Simulation summary

Crystal; Space group; System; Method; Remark; Result
cubic Ni3Si; Pm-3m, cubic; Os impurity, rich limits from the elemental reference phases or the onset of spontaneous vacancy formation, neglecting secondary compound phases; r²SCAN; this method missed its lab check; "activation energy for Ni-vacancy-mediated diffusion at equilibrium under Ni-rich conditions, referenced to the most stable site 2.86 eV; Q (V_Ni mechanism, equilibrium, Si-rich, from the most stable site) 2.28 eV"
Ni2Al3; P-3m1; dissolved Ge, rich limits set by the pure elements or spontaneous vacancies, ignoring other compounds; RPBE on r2SCAN geometries; "the same calculation in r2SCAN missed its lab check; this route is in doubt"; "activation energy for Ni-vacancy-mediated diffusion at equilibrium under Ni-rich conditions, referenced to the most stable site 6.75 eV; Q (V_Al mechanism, equilibrium, Ni-rich, from the most stable site) 2.40 eV; Q (V_Ni mechanism, equilibrium, Al-rich, from the most stable site) 2.78 eV; activation energy for Al-vacancy-mediated diffusion at equilibrium under Al-rich conditions, referenced to the most stable site 3.39 eV"